Calculated properties

## gallium zinc oxide (amorphous, 1 Ga per 1 Zn), O atom (bonded to 1 Ga and 2 Zn; 3.45 Å from the defect) at an O vacancy (charge +2; the missing O was bonded to 2 Ga and 1 Zn; nearest metals Zn at 2.0 Å, Ga at 2.2 Å, Ga at 2.9 Å, Zn at 3.3 Å and Ga at 3.5 Å)
r²SCAN results
remark: not checked against measurements; a learned potential made the glass; without the cell's charged background, about 0.2 eV higher per unit of positive charge; with the core hole its sign may differ
initial-state O 1s core-level binding energy shift relative to the O average in the defect-free film: -0.62 eV
defect-induced initial-state shift in the O 1s binding energy of the same atom: -0.22 eV

## amorphous mixed oxide of indium, gallium and zinc in the atomic proportions 2:3:1, O atom (bonded to 2 Ga and 1 Zn; 3.05 Å from the defect) at an O vacancy holding two H (charge +2; as one H on metal and a hydroxyl; the missing O was bonded to 1 In, 2 Ga and 1 Zn; nearest metals Ga at 1.8 Å, Ga at 2.3 Å, In at 2.4 Å, Zn at 2.8 Å and Ga at 3.4 Å)
r²SCAN results
remark: not checked against measurements; a learned potential made the glass; without the cell's charged background, about 0.2 eV higher per unit of positive charge; with the core hole its sign may differ
initial-state O 1s core-level binding energy shift relative to the O average in the defect-free film: 0.06 eV
defect-induced initial-state shift in the O 1s binding energy of the same atom: 0.24 eV

## amorphous mixed oxide of indium, gallium and zinc in the atomic proportions 3:1:1, O atom (bonded to 4 In; 3.91 Å from the defect) at interstitial H (charge -1; as H on metal; nearest metals In at 1.8 Å, In at 2.2 Å, In at 2.8 Å, Ga at 3.6 Å and In at 3.6 Å)
r²SCAN results
remark: not checked against measurements; a learned potential made the glass; the structure isn't a minimum in HSE06; usually not the lowest form at this charge; includes a lasting rearrangement of the glass; without the cell's charged background, about 0.2 eV higher per unit of positive charge; with the core hole its sign may differ
initial-state O 1s core-level binding energy shift relative to the O average in the defect-free film: -0.07 eV
defect-induced initial-state shift in the O 1s binding energy of the same atom: -0.04 eV

## amorphous In2O3, O atom (bonded to 3 In; 3.37 Å from the defect) at an O vacancy (charge 0; the missing O was bonded to 4 In; nearest metals In at 2.0 Å, In at 2.1 Å, In at 2.3 Å, In at 2.8 Å and In at 3.4 Å)
r²SCAN results
remark: not checked against measurements; a learned potential made the glass; the structure isn't a minimum in HSE06; it may ionize in a larger cell; with the core hole its sign may differ
initial-state O 1s core-level binding energy shift relative to the O average in the defect-free film: 0.01 eV
defect-induced initial-state shift in the O 1s binding energy of the same atom: 0.13 eV

## gallium zinc oxide (amorphous, 2 Ga per 1 Zn), O atom (bonded to 2 Ga and 1 Zn; 3.60 Å from the defect) at interstitial H (charge +1; as a hydroxyl; nearest metals Ga at 2.5 Å, Zn at 2.6 Å, Ga at 3.2 Å, Zn at 3.3 Å and Ga at 3.3 Å)
r²SCAN results
remark: not checked against measurements; a learned potential made the glass; includes a lasting rearrangement of the glass; without the cell's charged background, about 0.2 eV higher per unit of positive charge; with the core hole its sign may differ
initial-state O 1s core-level binding energy shift relative to the O average in the defect-free film: -0.30 eV
defect-induced initial-state shift in the O 1s binding energy of the same atom: 0.33 eV

## gallium zinc oxide (amorphous, 1 Ga per 5 Zn), O atom (bonded to 4 Zn; 3.23 Å from the defect) at an O vacancy (charge 0; the missing O was bonded to 1 Ga and 3 Zn; nearest metals Ga at 1.5 Å, Zn at 1.6 Å, Zn at 2.7 Å, Zn at 2.8 Å and Zn at 3.1 Å)
r²SCAN results
remark: not checked against measurements; a learned potential made the glass; with the core hole its sign may differ
initial-state O 1s core-level binding energy shift relative to the O average in the defect-free film: 0.05 eV
defect-induced initial-state shift in the O 1s binding energy of the same atom: -0.31 eV

## indium gallium oxide (amorphous, 1 In per 5 Ga), O atom (bonded to 2 In and 1 Ga; to 2 In and 2 Ga without the defect; 2.08 Å from the defect) at interstitial H (charge +1; as a hydroxyl; nearest metals Ga at 2.4 Å, Ga at 2.5 Å, Ga at 2.9 Å, In at 3.0 Å and Ga at 3.1 Å)
r²SCAN results
remark: not checked against measurements; a learned potential made the glass; includes a lasting rearrangement of the glass; without the cell's charged background, about 0.2 eV higher per unit of positive charge; with the core hole its sign may differ
initial-state O 1s core-level binding energy shift relative to the O average in the defect-free film: -0.23 eV
defect-induced initial-state shift in the O 1s binding energy of the same atom: -0.54 eV

## amorphous mixed oxide of indium, gallium and zinc in the atomic proportions 1:1:4, O atom (bonded to 1 In, 1 Ga and 1 Zn; 3.37 Å from the defect) at an O vacancy (charge +2; the missing O was bonded to 4 Zn; nearest metals Zn at 1.9 Å, Zn at 2.0 Å, Zn at 2.2 Å, Zn at 2.5 Å and Zn at 3.4 Å)
r²SCAN results
remark: not checked against measurements; a learned potential made the glass; includes a lasting rearrangement of the glass; without the cell's charged background, about 0.2 eV higher per unit of positive charge; with the core hole its sign may differ
initial-state O 1s core-level binding energy shift relative to the O average in the defect-free film: 0.47 eV
defect-induced initial-state shift in the O 1s binding energy of the same atom: 0.59 eV

## low-density a-InGaZnO₄ (ρ = 5.53 g/cm³), O atom (bonded to 3 In and 1 Zn; 3.21 Å from the defect) at an O vacancy with one H 3.2 Å away (charge -1; as H on metal; the missing O was bonded to 3 In and 1 Ga; the metals nearest to the vacant site are Zn at 1.4 Å, In at 1.8 Å, In at 2.3 Å, Ga at 3.0 Å and Ga at 3.5 Å)
r²SCAN results
remark: not checked against measurements; a learned potential made the glass; metals trap two of the electrons, and in HSE06 such forms are almost never as stable as charge +1; includes a lasting rearrangement of the glass; without the cell's charged background, about 0.2 eV higher per unit of positive charge; with the core hole its sign may differ
initial-state O 1s core-level binding energy shift relative to the O average in the defect-free film: -0.35 eV
defect-induced initial-state shift in the O 1s binding energy of the same atom: -0.01 eV

## indium gallium oxide (amorphous, 2 In per 1 Ga), O atom (bonded to 2 In and 1 Ga; 2.53 Å from the defect) at interstitial H (charge -1; as a hydroxyl; nearest metals Ga at 2.4 Å, In at 2.7 Å, In at 2.8 Å, Ga at 2.8 Å and In at 3.0 Å)
r²SCAN results
remark: not checked against measurements; a learned potential made the glass; it may ionize in a larger cell; metals trap two of the electrons, and in HSE06 such forms are almost never as stable as charge +1; without the cell's charged background, about 0.2 eV higher per unit of positive charge; with the core hole its sign may differ
initial-state O 1s core-level binding energy shift relative to the O average in the defect-free film: -0.18 eV
defect-induced initial-state shift in the O 1s binding energy of the same atom: -0.22 eV

## amorphous mixed oxide of indium, gallium and zinc in the atomic proportions 3:1:2, O atom (bonded to 3 In and 1 Zn; 2.94 Å from the defect) at an O vacancy (charge 0; the missing O was bonded to 3 In and 1 Ga; nearest metals In at 1.5 Å, Ga at 1.8 Å, In at 2.3 Å, In at 2.4 Å and Zn at 3.0 Å)
r²SCAN results
remark: not checked against measurements; a learned potential made the glass; it may ionize in a larger cell; with the core hole its sign may differ
initial-state O 1s core-level binding energy shift relative to the O average in the defect-free film: 0.03 eV
defect-induced initial-state shift in the O 1s binding energy of the same atom: 0.04 eV

## gallium zinc oxide (amorphous, 5 Ga per 1 Zn), O atom (bonded to 3 Ga; 2.79 Å from the defect) (the higher in shift of 2 such) at an O vacancy holding one H (charge +1; as H on metal; the missing O was bonded to 3 Ga; nearest metals Ga at 1.7 Å, Ga at 2.3 Å, Ga at 2.5 Å, Ga at 2.9 Å and Ga at 3.3 Å)
r²SCAN results
remark: not checked against measurements; a learned potential made the glass; without the cell's charged background, about 0.2 eV higher per unit of positive charge; with the core hole its sign may differ
initial-state O 1s core-level binding energy shift relative to the O average in the defect-free film: 0.01 eV
defect-induced initial-state shift in the O 1s binding energy of the same atom: 0.17 eV

## amorphous mixed oxide of indium, gallium and zinc in the atomic proportions 1:1:2, O atom (bonded to 4 Zn; 3.94 Å from the defect) at an O vacancy holding two H (charge +2; as one H on metal and a hydroxyl; the missing O was bonded to 2 In and 2 Zn; nearest metals Zn at 1.9 Å, In at 2.2 Å, In at 2.5 Å, Zn at 2.6 Å and Ga at 3.3 Å)
r²SCAN results
remark: not checked against measurements; a learned potential made the glass; without the cell's charged background, about 0.2 eV higher per unit of positive charge; with the core hole its sign may differ
initial-state O 1s core-level binding energy shift relative to the O average in the defect-free film: 0.27 eV
defect-induced initial-state shift in the O 1s binding energy of the same atom: 0.00 eV

## amorphous In-Ga-Zn oxide (In:Ga:Zn = 3:2:1), O atom (bonded to 3 In and 1 Ga; 2.79 Å from the defect) at an O vacancy holding one H (charge +1; as H on metal; the missing O was bonded to 1 In, 1 Ga and 1 Zn; nearest metals Ga at 1.7 Å, In at 2.0 Å, Zn at 3.2 Å, Ga at 3.2 Å and In at 3.7 Å)
r²SCAN results
remark: not checked against measurements; a learned potential made the glass; includes a lasting rearrangement of the glass; without the cell's charged background, about 0.2 eV higher per unit of positive charge; with the core hole its sign may differ
initial-state O 1s core-level binding energy shift relative to the O average in the defect-free film: 0.14 eV
defect-induced initial-state shift in the O 1s binding energy of the same atom: -0.41 eV

## indium gallium oxide (amorphous, 1 In per 1 Ga), O atom (neighbours Ga at 1.92 Å (which has 5 O), In at 2.11 Å (5 O), In at 2.23 Å (6 O), In at 2.40 Å (4 O); 2.73 Å from the defect) at an O vacancy (charge 0; the missing O was bonded to 2 In and 1 Ga; nearest metals Ga at 1.6 Å, In at 2.0 Å, In at 2.3 Å, In at 3.6 Å and In at 3.7 Å)
r²SCAN results
remark: not checked against measurements; a learned potential made the glass; with the core hole its sign may differ
initial-state O 1s core-level binding energy shift relative to the O average in the defect-free film: 0.80 eV
defect-induced initial-state shift in the O 1s binding energy of the same atom: 0.23 eV

## amorphous In-Ga oxide (In:Ga = 3:1), O atom (bonded to 4 In; 3.51 Å from the defect) at an O vacancy with one H 3.7 Å away (charge -1; as H on metal; the missing O was bonded to 2 In and 1 Ga; the metals nearest to the vacant site are In at 2.0 Å, In at 2.0 Å, In at 3.4 Å, In at 3.4 Å and In at 3.5 Å)
r²SCAN results
remark: not checked against measurements; a learned potential made the glass; metals trap two of the electrons, and in HSE06 such forms are almost never as stable as charge +1; without the cell's charged background, about 0.2 eV higher per unit of positive charge; with the core hole its sign may differ
initial-state O 1s core-level binding energy shift relative to the O average in the defect-free film: 0.48 eV
defect-induced initial-state shift in the O 1s binding energy of the same atom: 0.06 eV